Computed values

Crystal	Symmetry	System	Functional	Remark	Result
CsVI3	P63/mmc	(10-10) surface, 13.8 Å film	r²SCAN	not the ground state	largest atomic spin magnetic moment 2.790 μ_B
tetragonal TcKRb2O4	I-4, #82	(100) facet, 6.3 Å thick film	r²SCAN	-	ionization potential (IP) 2.7 eV
δ3-molybdenum mononitride	-	Ge_Mo defect (site 1 of 2), 1 in every 16 substituted	r²SCAN+SOC	-	D(E) averaged from about 0.4 eV below to about 0.4 eV above E_F 0.434 states/eV per atom
hexagonal Cu2Pd6Ge	P-62m, #189	(10-10) facet, 18.8 Å thick film	r²SCAN+D3(BJ)+SOC	-	D(E) averaged from about 0.2 eV below to about 0.2 eV above E_F 0.438 states/eV per atom